- BiNb6Sb (No. 200): r2SCAN reflectance at 450 nm 55 %, reflectance at 550 nm 59 %, reflectance at 633 nm 56 %, reflectance at 650 nm 56 %
- Zn2Pt2Sr (No. 129): r2SCAN colour parameter L* 82, redness (a*) 1, CIELAB b* 7, CIELAB chroma 7
- AlPtSc2S (No. 129): r2SCAN V/N 18 Å³ per atom
- Rb4AuHBr2 (P2/m): r²SCAN+rVV10 shifted to the HSE06 gap refractive index along a* (λ = 589 nm) 1.78, refractive index along the c axis at 589 nm 1.79, refractive index n_b at 589 nm 1.80
- ZrSe2S (P21/m): r²SCAN+rVV10 effective mass of electrons at an angle of 3° to the crystallographic a axis 0.12 m₀, electron effective mass along a direction 3° from the reciprocal axis c* 3.6 m₀, effective mass of electrons along the crystallographic b axis 4.8 m₀
- Ga2Zn2Ca2Sr (No. 166): r2SCAN ε″ (interband, 0.5 eV) 23, ε″ (interband, 0.75 eV) 19, ε″ (interband, 1 eV) 13, ε″ (interband, 1.25 eV) 19, ε″ (interband, 1.5 eV) 26, ε″ (interband, 2 eV) 23
- Ga2Au2YSr (No. 164): r2SCAN shear modulus of elasticity 36.2 GPa, Young modulus 92.4 GPa, ν 0.28, mass density 8.57 g/cc, B 65.1 GPa, universal anisotropy index A^U 0.60
- AlScY2S6 (No. 146): r2SCAN avg. Bader vol. (Y) 14.9 Å³, avg. Bader vol. (Sc) 10.2 Å³, avg. Bader vol. (Al) 4.9 Å³, avg. Bader vol. (S) 28.9 Å³
- C8H8BrN3O2S (No. 2): r²SCAN+rVV10 effective mass of electrons at an angle of 26° to the crystallographic a axis 5.2 m₀, effective electron mass at 20° to the [111] direction 9.4 m₀, effective electron mass at 21° to the [11−1] direction 17 m₀
- SrKPS4 (No. 62): r²SCAN+rVV10 C11 36.9 GPa, C12 12.2 GPa, C13 18.3 GPa, C22 57.2 GPa, C23 12.6 GPa, C33 30.2 GPa
- AgCeNSe (No. 129): HSE06 calculated E_g^dir 1.62 eV, calculated E_gap with SO coupling 1.40 eV, calculated smallest direct gap including spin–orbit coupling (SOC) 1.40 eV
- Ag4I2BrCl (No. 121): r²SCAN+rVV10 in-plane (ab) hole effective mass 1.2 m₀, hole mass parallel to the c-axis 1.5 m₀